First-principles data

r2SCAN meta-GGA gives a Zn atom (bonded to 4 O; 3.46 Å from the defect) at an O vacancy (charge 0; the missing O was bonded to 2 Ga and 1 Zn; nearest metals Ga at 1.2 Å, Ga at 1.6 Å, Zn at 2.1 Å, Zn at 2.8 Å and Ga at 3.2 Å) in amorphous oxide of Ga and Zn in the atomic ratio 1:1 (remark: not checked against measurements; a learned potential made the glass; with the core hole its sign may differ) a ΔE$_{B}$(Zn 1s, initial state) with respect to the pristine-film Zn average of 0.10 eV and a Zn 1s BE shift (initial state only, same atom, defective minus pristine) of -0.15 eV.

r2SCAN meta-GGA predicts that a Zn atom (bonded to 4 O; 2.53 Å from the defect) at interstitial H (charge -1; as H on metal; nearest metals Zn at 1.7 Å, Zn at 1.9 Å, In at 2.3 Å, Zn at 2.5 Å and Zn at 3.1 Å) in a-In–Ga–Zn–O with cation ratio In:Ga:Zn = 5:1:6 (remark: not checked against measurements; a learned potential made the glass; usually not the lowest form at this charge; includes a lasting rearrangement of the glass; without the cell's charged background, about 0.2 eV higher per unit of positive charge; with the core hole its sign may differ) has a ΔE$_{B}$(Zn 1s, initial state) with respect to the pristine-film Zn average of 0.23 eV and a Zn 1s BE shift (initial state only, same atom, defective minus pristine) of 0.08 eV.

r2SCAN meta-GGA predicts that a Zn atom (bonded to 4 O; 3.86 Å from the defect) at interstitial H (charge -1; as H on metal; nearest metals Zn at 1.6 Å, Ga at 1.7 Å, Ga at 3.1 Å, Zn at 3.2 Å and Zn at 3.4 Å) in amorphous oxide of Ga and Zn in the atomic ratio 1:5 (remark: not checked against measurements; a learned potential made the glass; usually not the lowest form at this charge; without the cell's charged background, about 0.2 eV higher per unit of positive charge; with the core hole its sign may differ) has a ΔE$_{B}$(Zn 1s, initial state) with respect to the pristine-film Zn average of -0.15 eV and a Zn 1s BE shift (initial state only, same atom, defective minus pristine) of -0.01 eV.

r2SCAN meta-GGA gives a Zn atom (bonded to 4 O; 2.59 Å from the defect) at interstitial H (charge +1; as a hydroxyl; nearest metals Zn at 2.5 Å, Zn at 2.5 Å, Zn at 2.6 Å, Ga at 3.1 Å and In at 3.6 Å) in amorphous In-Ga-Zn oxide (In:Ga:Zn = 1:3:6) (remark: not checked against measurements; a learned potential made the glass; includes a lasting rearrangement of the glass; without the cell's charged background, about 0.2 eV higher per unit of positive charge; with the core hole its sign may differ) a ΔE$_{B}$(Zn 1s, initial state) with respect to the pristine-film Zn average of 0.02 eV and a Zn 1s BE shift (initial state only, same atom, defective minus pristine) of -0.04 eV.

r2SCAN meta-GGA predicts that a Zn atom (bonded to 4 O and 1 H; to 4 O without the defect; 1.77 Å from the defect) at an O vacancy with one H 2.6 Å away (charge -1; as H on metal; the missing O was bonded to 2 In and 2 Zn; the metals nearest to the vacant site are In at 1.6 Å, In at 2.0 Å, Zn at 2.2 Å, Zn at 2.3 Å and Ga at 3.4 Å) in low-density non-crystalline InGaZnO$_{4}$ (mass density 5.24 g/cm³) (remark: not checked against measurements; a learned potential made the glass; metals trap two of the electrons, and in HSE06 such forms are almost never as stable as charge +1; without the cell's charged background, about 0.2 eV higher per unit of positive charge; with the core hole its sign may differ) has a ΔE$_{B}$(Zn 1s, initial state) with respect to the pristine-film Zn average of 0.59 eV and a Zn 1s BE shift (initial state only, same atom, defective minus pristine) of 0.45 eV.

r2SCAN meta-GGA gives a Zn atom (bonded to 4 O; 3.08 Å from the defect) at an O vacancy with one H 2.5 Å away (charge -1; as H on metal; the missing O was bonded to 1 In and 3 Zn; the metals nearest to the vacant site are Zn at 1.5 Å, Zn at 1.7 Å, In at 2.1 Å, Zn at 2.1 Å and Zn at 3.1 Å) in amorphous oxide of In and Zn in the atomic ratio 1:3 (remark: not checked against measurements; a learned potential made the glass; it may ionize in a larger cell; metals trap two of the electrons, and in HSE06 such forms are almost never as stable as charge +1; without the cell's charged background, about 0.2 eV higher per unit of positive charge; with the core hole its sign may differ) a ΔE$_{B}$(Zn 1s, initial state) with respect to the pristine-film Zn average of -0.32 eV and a Zn 1s BE shift (initial state only, same atom, defective minus pristine) of 0.34 eV.

r2SCAN meta-GGA gives a Zn atom (bonded to 4 O; 3.89 Å from the defect) at two interstitial H from a split H2 (charge 0; as one H on metal and a hydroxyl; the metals nearest to either H are Zn at 1.6 Å, Zn at 2.4 Å, Zn at 2.5 Å, In at 2.6 Å and In at 2.7 Å) in amorphous oxide of In and Zn in the atomic ratio 1:5 (remark: not checked against measurements; a learned potential made the glass; includes a lasting rearrangement of the glass; with the core hole its sign may differ) a ΔE$_{B}$(Zn 1s, initial state) with respect to the pristine-film Zn average of -0.01 eV and a Zn 1s BE shift (initial state only, same atom, defective minus pristine) of -0.05 eV.